Calculated properties

[DFT-PBEsol] NiSbSe4 [P2/m], +0.75% biaxial strain in the (001) plane: lattice constant a = 5.170 Å, lattice constant b = 3.752 Å, lattice constant c = 6.471 Å, density = 6.568 g/cm³, mean distance to the nearest neighbour = 2.491 Å, shortest distance from Ni to its first shell of neighbours = 2.425 Å
[DFT-PBEsol] NiS [Fm-3m], +0.5% biaxial strain in the (001) plane: density of states at the Fermi level = 0.653 states/eV per atom, mean Fermi velocity = 6.932 10⁵ m/s, energy relative to the unstrained cell = 0.487 meV/atom, mean in-plane stress, positive in tension = 1.642 GPa
[DFT-r2SCAN] Ta5NbN6 [Cm], +1% biaxial strain in the (010) plane, other dimensions held: calculated band gap = 0.00 eV
[DFT-PBEsol] ZnCdSn2O6 [R3], at 10 GPa: volume = 11.5 Å³/atom
[DFT-PBEsol] SrCdHf2O6 [Fm-3m]: shear modulus (Hill average) = 89.53 GPa, Young's modulus (Hill average) = 230.0 GPa, elastic constant C11 = 368.1 GPa, elastic constant C12 = 82.87 GPa, elastic constant C44 = 64.96 GPa, Poisson's ratio (Hill average) = 0.284
[DFT-PBE] KNaH2Te2 [Pm]: electron effective mass = 0.31 m_e
[DFT-PBE] Pr3Co5Ga [Imma]: formation energy = 0.01 eV/atom
[PET-OMat-S (machine-learned potential)] AgCuSnBi [Pmm2]: volume = 23.1 Å³/atom
[DFT-PBE] NaAu3S2 [C2/m]: volume = 24.8 Å³/atom
[DFT-PBE] PdNi3Ag2Sn2 [Pm]: volume = 15.6 Å³/atom
[MS2] ordered MoSe1.75S0.25, freestanding sheet: electron effective mass = 0.57 m_e
[DFT-PBEsol] Pt2InP [Pmn21], +2% uniaxial strain along [001], other dimensions held: density of states within about 0.2 eV of the Fermi level = 0.311 states/eV per atom, energy relative to the unstrained cell = 5.130 meV/atom, uniaxial stress, positive in tension = 4.798 GPa
[SevenNet-l3i5 (machine-learned potential)] NdNi3C [Pm-3m]: shear modulus (Hill average) = 28.86 GPa, Young's modulus (Hill average) = 80.83 GPa, elastic constant C11 = 228.6 GPa, elastic constant C12 = 88.65 GPa, elastic constant C44 = 14.39 GPa
[PET-OMat-S (machine-learned potential)] WPt [P4/nmm]: volume = 15.8 Å³/atom
[MACE-MPA-0 (machine-learned potential)] Be3MgO4 [I-42m], -1.5% biaxial strain in the (100) plane, other dimensions held: energy relative to the unstrained cell = 4.423 meV/atom, mean in-plane stress, positive in tension = -5.916 GPa
[PET-OMat-S (machine-learned potential)] ordered Ti2Ge0.5Si0.5 [P-6m2]: lowest optical phonon at the zone centre (negative if imaginary) = 149.3 cm⁻¹
[DFT (LDA)] PbF2 [Fm-3m]: calculated smallest direct gap = 4.413 eV [measured: band gap = 5.0 eV (CaF2 type, approximate)]
[PBE+U] NaNiAs3O9 [P-6c2]: formation energy = -1.66 eV/atom
[DFT-PBE] CsInBrF2 [Imm2]: calculated band gap = 2.94 eV
[SevenNet-l3i5 (machine-learned potential)] Pd3Ni3GeSi2 [P-6], +1% biaxial strain in the (0001) plane: volume = 13.2 Å³/atom
[DFT-PBE] ordered Sn0.5Si0.5C [P-4m2], +2.4% biaxial strain in the (001) plane, other dimensions held: calculated band gap = 1.27 eV
[DFT-PBEsol] AgIn2Sn2 [I4/mmm], +1% uniaxial strain along [110]: mean transverse strain = -0.375 %
[DFT-r2SCAN] WN [P63mc], +3% biaxial strain in the (0001) plane, other dimensions held: mean distance to the nearest neighbour = 2.019 Å, shortest distance from W to its first shell of neighbours = 2.019 Å, longest distance from W to its first shell of neighbours = 2.104 Å
[PBE+D3(BJ)] V2O5 [P-1], +2% biaxial strain in the (100) plane: lattice constant a = 4.178 Å, lattice constant b = 6.711 Å, lattice constant c = 6.826 Å, density = 3.262 g/cm³, mean distance to the nearest neighbour = 1.689 Å, shortest distance from O to its first shell of neighbours = 1.599 Å [measured: unstrained V2O5 (orthorhombic, Pmmn): density = 3.36 g/cm³]
[PW91] ordered Mg0.375Zn0.625O [P3m1], +3% shear strain between [11-20] and [0001]: electron effective mass = 0.24 m_e
[GFN1-xTB (tight binding)] ordered W0.5Mo0.5S2, freestanding sheet, +1.5% biaxial strain in its plane: energy relative to the unstrained cell = 5.090 meV/atom, mean in-plane stress, positive in tension = 1.741 N/m
[RPBE] HfTaO4 [I-4m2], at 12 GPa: density of states within about 0.2 eV of the Fermi level = 0.468 states/eV per atom
[DFT (LDA)] Ca2ZrSnO6 [P4/mmm]: electron effective mass = 0.37 m_e
[PBE+D3(BJ)] ordered MoSe0.5Te1.5 [P3m1], -1.5% biaxial strain in the (0001) plane: electron effective mass = 0.43 m_e
[DFT-PBEsol] Cu2MnPbS4 [I-42m]: density = 5.358 g/cm³, mean distance to the nearest neighbour = 2.297 Å, lattice constant a = 5.567 Å, lattice constant c = 10.35 Å, mean distance from the Pb site to its 4 nearest neighbours = 2.722 Å
[PBE+D3(BJ)] HgPBr [Cm], +0.75% biaxial strain in the (001) plane: volume = 28.9 Å³/atom
[r2SCAN+rVV10] MnAuSb [P4/nmm], on the lattice of LiAuSb: magnetic moment = 1.44 μB/atom